Calculated properties

| formula | case | method | remark | result |
|---|---|---|---|---|
| subsurface H migration toward the (111) surface of Mo | 1.9 H atoms/nm², from its most stable site up to 2.15 Å deep to that on the surface | r²SCAN+rVV10 on rescaled rev-vdW-DF2 geometries | the same calculation in rev-vdW-DF2 missed its lab check; run without spin, though it may be magnetic | Ea (overall, without ZPE) 0.39 eV |
| fluorinated monoclinic ZrO2(-111), with 18.0 F per nm² | ligand transfer F* + SiCl4 → Cl* + SiFCl3, which hands Cl to a top Zr atom (originally bonded to 5 F and 3 O; already with 1 Cl in place of as many F), 1.33 nm² cell | rev-vdW-DF2//r²SCAN+rVV10 | r2SCAN+rVV10 missed its lab check on barriers; a higher saddle may lie on the way; the product has a lower form; the starting surface has a lower form; the surface is metastable, as it has a lower form | overall barrier including desorption (largest rise from any state to a later one) 1.45 eV |
| amorphous HfO2 surface bearing 6.7 OH per square nanometre | etch step *Hf + *OH + HCl(g) → *Hf-Cl + H2O(g) (HCl turning OH into H2O), 1.19 nm² cell | ωB97M-V//r²SCAN+rVV10 | not checked against measurements; a barrierless path may exist; a better way to the gas may need less; a higher saddle may lie on the way; a lower path may exist; one patch of a glass that a learned potential made; the saddle covers only a later part of the step | overall barrier including desorption (largest rise from any state to a later one) 1.19 eV |
| GaN (11-20) surface, otherwise clean | reaction H2O(g) + C2H5* → OH* + C2H6(g) (exchange with a surface group; the molecule's H atom bonds to the surface group's C atom, and the rest of the molecule stays on the surface) at a surface Ga atom, a neighbouring N bears H, 1.14 nm² cell | r²SCAN+rVV10 | not checked against measurements; the path ends above the lowest product, and the step's own rise may be far lower | overall energy barrier including desorption (largest rise from any state to a later one) 1.35 eV |
| outward diffusive transport of N at the mixed Si–Ti termination of TiSi(210) | axes b < c < a, the most weakly bound atom of an adsorbed layer of 10.3 N atoms/nm² (10 per cell), with the others left on the surface, from its most stable site 2.15 to 4.3 Å deep to that up to 2.15 Å deep | rev-vdW-DF2 | not checked against measurements; the layer reconstructs the surface, and other reconstructions may be lower | Ea (overall, without ZPE) 1.23 eV; change in the energy barrier on including zero-point energy -0.01 eV; ν0(300 °C) 6.2e+12 s⁻¹ |
| outward diffusive transport of F at the mixed Co–Si termination of CoSi(100) | the most weakly bound atom of an adsorbed layer of 5.1 F atoms/nm² (4 per cell), with the others left on the surface, from its most stable site up to 2.15 Å deep to that on the surface | rev-vdW-DF2 | not checked against measurements; the saddle leads to a state with another adatom moved | Ea (overall, without ZPE) 0.06 eV; change in the energy barrier on including zero-point energy -0.02 eV; ν0(300 °C) 5.9e+12 s⁻¹ |
| H out-diffusion at the Si-terminated MnP-type RhSi(011) surface | axes b < a < c, the most weakly bound atom of an adsorbed layer of 10.1 H atoms/nm² (8 per cell), with the others left on the surface, from its most stable site up to 2.15 Å deep to that on the surface | rev-vdW-DF2 | not checked against measurements | Ea (overall, without ZPE) 0.14 eV; change in the energy barrier on including zero-point energy 0.02 eV; ν0(300 °C) 8.5e+12 s⁻¹ |
| hydroxylated MgO(111), with 13.1 bridging OH per nm² | reaction O-H* + O-Mg(OH)* → (O)2Mg* + H2O (condensation; following O-H* + MgCp2 → O-Mg(C5H5)* + CpH and then O-Mg(C5H5)* + H2O → O-Mg(OH)* + CpH; the grafted Mg is bonded to one O and two OH of the surface), 0.91 nm² cell | HSE06-D3(BJ)//r²SCAN+rVV10 | not checked against measurements; other bonds change too; the saddle may be that of another motion | overall energy barrier including desorption (largest rise from any state to a subsequent one) 2.38 eV |
| O migration toward the surface in the Si/Ti-terminated C54-TiSi2(131) slab | axes a < b < c, the most weakly bound atom of an adsorbed layer of 5.4 O atoms/nm² (4 per cell), with the others left on the surface, from its most stable site 2.15 to 4.3 Å deep to that up to 2.15 Å deep | RPBE on rescaled rev-vdW-DF2 geometries | not checked against measurements | Ea (overall, without ZPE) 0.05 eV |
| hexacoordinate site on the (100) face of ScF3 | ligand transfer F* + HCl → Cl* + HF, which hands Cl to a top Sc atom (originally bonded to 6 F), 1.62 nm² cell | HSE06-D3(BJ)//r²SCAN+rVV10 | r2SCAN+rVV10 missed its lab check on barriers; a barrierless path may exist; a higher saddle may lie on the way; a lower path may exist; a more strongly bound state lies off this path | overall barrier including desorption (largest rise from any state to a later one) 1.16 eV |
| (001) SnF4 | ligand transfer F* + TiCl4 → Cl* + TiFCl3, which hands Cl to a top Sn atom (originally bonded to 6 F; already with 1 Cl in place of as many F), 1.65 nm² cell | HSE06-D3(BJ)//r²SCAN+rVV10 | r2SCAN+rVV10 missed its lab check on barriers; a lower path may exist; the product has a lower form; the saddle may be that of another motion | overall barrier including desorption (largest rise from any state to a later one) 1.86 eV |
| hydroxyl-terminated α-Al2O3(0001), 15.3 bridging OH per nm² | reaction O-H* + O-Hf(OH)3* → (O)2Hf(OH)2* + H2O (condensation; following O-H* + HfCl4 → O-HfCl3* + HCl and then O-HfCl3* + H2O → O-HfCl2(OH)* + HCl and then O-HfCl2(OH)* + H2O → O-HfCl(OH)2* + HCl and then O-HfCl(OH)2* + H2O → O-Hf(OH)3* + HCl; the grafted Hf is bonded to one O and two OH of the surface), 1.37 nm² cell | HSE06-D3(BJ)//r²SCAN+rVV10 | not checked against measurements; the path ends above the lowest product, and the step's own rise may be far lower | overall energy barrier including desorption (largest rise from any state to a later one) 1.62 eV |